HSE06 on r2SCAN geometries gives an O atom (bonded to 2 In and 1 Ga; 2.71 Å from the defect) at an O vacancy holding one H (charge +1; as H on metal; the missing O was bonded to 3 In and 1 Zn; nearest metals In at 2.1 Å, In at 2.3 Å, In at 2.4 Å, Zn at 2.4 Å and Zn at 3.0 Å) in amorphous-phase InGaZnO4 (remark: such values missed their lab check; a learned potential made the glass) a quadrupole coupling C_Q of ¹⁷O of 3.15 MHz.